We ran HSE06+SOC on holes in ZnGa2Se4 (P-42m) and found that its S at carrier concentration 1e+18 cm⁻³ and T = 300 K is 521 uV/K, its S at carrier concentration 1e+19 cm⁻³ and T = 300 K is 331 uV/K, its S at carrier concentration 1e+20 cm⁻³ and T = 300 K is 172 uV/K and its S at carrier concentration 1e+21 cm⁻³ and T = 300 K is 63 uV/K.
When SrCu2Ge2 (I4/mmm) is calculated with r2SCAN meta-GGA, the centroid of the Sr-projected phonon DOS is 127 cm⁻¹, the centroid of the Cu-projected phonon DOS is 130 cm⁻¹ and the centroid of the Ge-projected phonon DOS is 156 cm⁻¹.
When conduction electrons in coesite (silica) is calculated with r²SCAN+SOC, the S at carrier concentration 1e+18 cm⁻³ and T = 900 K is -541 uV/K, the S at carrier concentration 1e+19 cm⁻³ and T = 900 K is -344 uV/K and the S at carrier concentration 1e+20 cm⁻³ and T = 900 K is -161 uV/K.
We ran r2SCAN meta-GGA on YbMgNiH4 (P2_13) (remark: without LO-TO splitting) and found that its top zone-centre optical mode is 1611 cm⁻¹.